As on Se's site in CuBSe2 (Pna21) (site 4a at 0.11 0.14 0.61) was studied in r2SCAN with HSE06 band edges, where its unpaired electrons (charge 0) equals 1 and its unpaired electrons (charge -1) equals 0.00.
The (0 1 0) face of SrGeO3 (P-1, No. 2) (terminated by 3 O over 2 Sr) was studied in DFT (r2SCAN), where its surface energy equals 0.4 J/m².
The O_Te defect in lanthanum gallium telluride (LaGaTe2) (P2_1/m, No. 11) (lattice site 2e (0.7, 0.25, 0.42), growth environment where the defect forms most readily) was studied in r2SCAN+rVV10 with HSE06 band edges (remark: further charges may be stable), where its formation energy with Fermi level in mid gap equals 2.06 eV.
Within hybrid DFT (HSE06), the (0 1 0) face of bismuth indium oxide (BiInO4) (P2/c, No. 13) (terminated by 2 O over In, from the bulk band edges) is found to have an ionization potential of 8.6 eV.
The (110) surface of Pb3SnTe4 (P4/mmm) (ending in Pb3SnTe4 over Pb3SnTe4, from the bulk band edges) was studied in r2SCAN+rVV10, where its electron affinity equals 3.7 eV.
Within r2SCAN with HSE06 band edges, the Sb_i defect in NbSbO4 (Pna2_1, No. 33) (remark: further charges may be stable) is found to have a transition level above valence band (+5/+3) of 1.40 eV, a transition level below conduction band (+5/+3) of 2.33 eV, a transition level above valence band (+3/+1) of 2.99 eV and a transition level below conduction band (+3/+1) of 0.74 eV.
Within DFT (r2SCAN), the V_O defect in HfSiO4 (I4_1/amd, No. 141) is found to have a metastable transition level above valence band (+2/+1) of 2.63 eV, a metastable transition level above valence band (+1/0) of 2.26 eV, a metastable transition level above valence band (0/-1) of 5.51 eV and a metastable transition level above valence band (-1/-2) of 5.45 eV.
Within DFT (r2SCAN), a dilute solid solution of aluminum in zirconium gallium carbide (Zr3GaC2) (P6_3/mmc, No. 194) (remark: it replaces Ga; with a chemical potential of -0.84 eV for the replaced atom) is found to have a heat of solution from its element of -0.43 eV.
Sc on Al's site in wurtzite AlN (P63mc) was studied in DD-RSH-CAM, where its zero phonon line (electron capture at charge +1) equals 6.06 eV, its relaxation energy (electron capture at charge +1) equals 0.86 eV, its mean phonon energy (electron capture at charge +1) equals 75 meV, its lower bound on the Huang Rhys factor (electron capture at charge +1) equals 11.4, its classical barrier to nonradiative capture (electron capture at charge +1) equals 7.89 eV and its emission peak if radiative (electron capture at charge +1) equals 5.20 eV.
Experiment gives Mn2TiO4 (P4322) a formation enthalpy of -1750 kJ/mol (tetragonal, 298 K). Within r2SCAN+U, ordered inverse spinel Mn2TiO4 is found to have a formation energy of -2.6 eV per atom.
Within r2SCAN+rVV10, the Yb-Bi compound YbBi2 (Cmcm, No. 63) is found to have a formation energy of -0.7 eV per atom.
Within r2SCAN+rVV10 with HSE06 band edges, Zr on Cd's site in wurtzite CdSe (P63mc) (in the growth that favours it most) (remark: further charges may be stable) is found to have a formation energy with Fermi level at valence band top (charge +2) of -1.22 eV and a formation energy with Fermi level at valence band top (charge +1) of 0.24 eV.
The (01-12) face of Sc-Al compound ScAl3 (R-3m, No. 166) (terminated by 2 Al over ScAl and, on the other side, terminated by Al over Sc) was studied in DFT (r2SCAN), where its mean surface energy equals 1.33 J/m² and its mean tensile surface stress averaged over directions equals 1.8 N/m.
Within r2SCAN+rVV10, CaAt2 (P-3m1, No. 164) is found to have an exfoliation energy of 11.6 meV/Å², an exfoliation energy of 69 meV/atom and a layer ionisation energy of 6.38 eV.
Within hybrid DFT (HSE06), a random substitutional alloy of (In0.75Dy0.25)2O3 (Ia-3, No. 206) (remark: 4f levels left out) is found to have a calculated band gap of 3.3 eV.
The (0 1 0) face of α-Mg2V2O7 (P2_1/c, No. 14) (terminated by O (out of MgO5) over V, O, MgO4 (out of MgO5) and Mg, from the bulk band edges) was studied in DFT (r2SCAN), where its electron affinity equals 5.0 eV.